Calculated properties

## Ga2Al2GeO8 (C2/m), (001) surface, 15.2 Å film
DFT (PBEsol) results
CBM depth below vacuum: 5.30 eV